Calculations on a neutral Al monovacancy in NaAlSi₂O₆ jadeite (40-atom cell) with DFT-PBE yield a total magnetization of the cell of 2.998 Bohr magnetons and a highest spin magnetic moment among all atomic sites of 0.438 Bohr magnetons.
With DFT-r2SCAN, we obtain for the (010) surface of HfZrO4 (Pc) (10.5 Å film) an E_vac − E_VBM of 7.4 eV.
Calculations on the (100) surface plane of Zn₅S₃Te₂ (C2, No. 5) (4.5 Å film) with DFT-PBEsol yield a mean nearest-neighbour distance of 2.288 Å, a slab thickness between the outermost nuclei of 4.154 Å and a shortest interatomic contact of 2.180 Å.
With DFT-PBEsol, we obtain for the (100) surface plane of MgCdZnO₃ (Imm2, No. 44) (5.0 Å film) a surface formation energy of 1.1 J/m^2.
Calculations on the (11-20) surface plane of W₂Ag (P-3m1, No. 164) (6.9 Å film) with DFT (LDA) yield a near-Fermi-level density of states (DOS, window half-width ≈ 0.2 eV) of 0.937 states/eV per atom.
With rev-vdW-DF2, we obtain for a sheet of PtNiS2 (R3m) (1 layer) a ΔEf of -0.2 eV atom⁻¹.
With optB86b-vdW, we obtain for the (10-10) surface plane of anti-CdI2-type ditantalum carbide (8.0 Å film) (remark: doubtful: it includes the strain energy of another functional's geometry) a surface formation energy of 4.0 J/m^2.
Calculations on MnFe₂Co₂ (Immm, No. 71) with r²SCAN+rVV10 yield a near-Fermi-level density of states (DOS, window half-width ≈ 0.2 eV) of 0.653 states/eV per atom, an electron spin polarization in an energy window around EF of -49.21 % and a highest spin magnetic moment among all atomic sites of 3.157 Bohr magnetons.
With DFT-PBE, we obtain for the (11-20) surface plane of WCo (P-6m2, No. 187) (4.0 Å film) a near-Fermi-level density of states (DOS, window half-width ≈ 0.2 eV) of 1.117 states/eV per atom, an electron spin polarization in an energy window around EF of -15.41 % and a highest spin magnetic moment among all atomic sites of 1.297 Bohr magnetons.
With rev-vdW-DF2, we obtain for Mo2Te3S (Cm) a cell length a of 28.34 Å, a b lattice parameter of 3.439 Å, a lattice constant c of 5.940 Å, a mass density of 7.101 g cm⁻³, a mean nearest-neighbour distance of 2.572 Å and a conventional unit-cell parameter β of 101.4 degrees.
With DFT-r2SCAN, we obtain for the (110) surface plane of L21 TiFe₂Sn (6.3 Å film) (remark: doubtful) a theoretical bandgap energy of 0.0 eV.
Calculations on a thin (111)-oriented layer of palladium (about 11 Å thick, with Ni for the outermost Pd) with DFT-PBEsol yield a vacuum work function of 4.9 eV.
Calculations on Ga₃PO₇ (R3m, No. 160) with HSE06@PBE yield a theoretical width of the largest electronic gap close to EF of 4.843 eV and a theoretical HOMO-LUMO energy gap ΔEHL of 4.843 eV.
Calculations on the (100) surface plane of Al₂NP (P-4m2, No. 115) (5.3 Å film) with PBEsol+D3 yield an electron affinity χ of 4.4 eV.
With PET-MAD-S 1.6 (machine-learned potential), we obtain for the (101) surface plane of Ir₂Cu (I4/mcm, No. 140) (8.8 Å film) a surface formation energy of 1.6 J/m^2.
Calculations on a freestanding sheet of Bi₂Sb₂Se₃STe₂ (Pm, No. 6) (1 layer) with PBE+D3(BJ) (remark: doubtful) yield a harmonic average of the effective mass of holes over crystal directions of 0.583 mₑ.